Task: estimate the GGA-PBE result for a neutral silicon vacancy defect (VSi) in tetragonal Ta3NbSi4C8 (I-4m2) (32-atom simulation cell).
Answer: DOS within ~0.4 eV of E_F 0.362 states/eV per atom

Q: What does LDA give for the (11-20) surface plane of trigonal Na2PtC2 (P-3m1) (4.5 Å thick) (remark: doubtful: it includes the strain energy of another functional's geometry)?
A: The surface energy σ is 0.47 J/m2.